r²SCAN molecular dynamics gives the Te primary knock-on atom (PKA) in Sb2Te3 (tetradymite, 3 Sb neighbours, 140 atoms, 0 K, r2SCAN+rVV10 lattice, kick ~3° from a bond line, directed away from the bonded atom, 86° off the nearest bond, θ = 122° from c, impact parameter 1.2 Å at the Te atom 3.7 Å downstream, one simulation after a 11.9 eV kick) a kinetic energy of the struck atom (at 7.85 fs) of 11.73 eV, a kinetic energy of the struck atom (at 10.52 fs) of 11.61 eV, a kinetic energy of the struck atom (at 15.9 fs) of 11.31 eV, a kinetic energy of the struck atom (at 24.13 fs) of 10.70 eV, a kinetic energy of the struck atom (at 35.54 fs) of 9.46 eV and a kinetic energy of the struck atom (at 51.55 fs) of 5.75 eV.